Computed values

In2GaAlSb4 in Pmm2 by LDA (remark: doubtful: the gap is so narrow that the bands may be crossed or inverted) => computed E_g 0.1 eV